Simulation summary

* VF5 (space group P2_12_12_1, #19): r2SCAN+rVV10 Pugh's ductility index (B/G) 1.37, longitudinal sound velocity 3.07 km/s, S-wave velocity V_S 1.87 km/s, Debye velocity 2.06 km/s, Debye temperature (Θ_D) 265 K, lower limit of lattice thermal conductivity 0.70 W/(m·K)
* Ba2YB18 (space group P4/mmm, #123): DFT-r2SCAN NN B–B separation 1.63 Å, closest Y–B contact distance 3.05 Å, closest Ba–B contact distance 3.09 Å
* Zr3NiIrPtAl3 (space group P-6, #174): DFT-r2SCAN absolute value of the nuclear quadrupole coupling constant of nickel 13.6 MHz, highest Ni NQR frequency 6.79 MHz, electric field gradient (EFG) V_zz at aluminum nuclei 0.89 ×10²¹ V/m², asymmetry parameter of the electric field gradient at Al 0.72, absolute value of the nuclear quadrupole coupling constant of aluminum 3.15 MHz, highest Al NQR frequency 0.873 MHz
* Rh5Zn2GaB2 (space group P4/mbm, #127): DFT-r2SCAN ratio of absorption cross-section to particle volume for a small sphere suspended in water at wavelengths of 400 to 700 nm 17 μm²/μm³, ratio of absorption cross-section to particle volume for a small sphere suspended in water at wavelengths of 700 to 1350 nm 6.6 μm²/μm³
* CrFe8 (space group I4/mmm, #139): DFT-r2SCAN NN Fe–Fe separation 2.45 Å, closest Cr–Fe contact distance 2.50 Å
* Ta2Ru5CuB2 (space group P4/mbm, #127): DFT-r2SCAN E_f -0.41 eV atom⁻¹
* Mg2SbH (space group P2_1/m, #11): r2SCAN + SOC valence-band spin-splitting energy 0.00 meV, VB spin-splitting coefficient α 0.00 eV Å, spin-splitting energy ΔE (CB) 0.00 meV, conduction-band spin-splitting coefficient α 0.00 eV Å
* C10H12AgF3N2O2 (space group P-1, #2): r2SCAN+rVV10 ΔE_hull 264 meV per atom, cohesive energy per atom 4.65 eV atom⁻¹, D_calc 2.13 g/cm3
* C15H20BrNO3 (space group P2_1, #4): r2SCAN+rVV10 electron effective mass 9.10 m₀
* BaScV2O8 (space group P-3m1): DFT-r2SCAN color coordinate L* 38, redness (a*) -4, CIE b* 0.00, CIELAB chroma C* 4
* C11H19ClNNbOSi (space group P-1, #2): r2SCAN+rVV10 mean Bader atomic volume of chlorine 34.5 Å³
* Cs2HgB9Se9 (space group P-1, #2): DFT-r2SCAN NN B–B separation 1.76 Å, closest B–Se contact distance 1.93 Å, closest Hg–Se contact distance 2.57 Å, closest Cs–Se contact distance 3.63 Å
* La3BiN (space group Pm-3m, #221): r2SCAN+rVV10 closest La–N contact distance 2.55 Å, closest La–Bi contact distance 3.60 Å
* AgOF2 (space group C2, #5): r2SCAN+rVV10 mean Bader atomic volume of silver 16.5 Å³, mean Bader atomic volume of oxygen 15.0 Å³, mean Bader atomic volume of fluorine 14.2 Å³
* Co2ZnIn (space group Pmmm): DFT-r2SCAN average interband ε₂ between 800 and 2500 nm 11
* LaPd2BiSb (space group P4/nmm): DFT-r2SCAN partial DOS of Sb 5p states at E_F per eV and Sb atom 0.48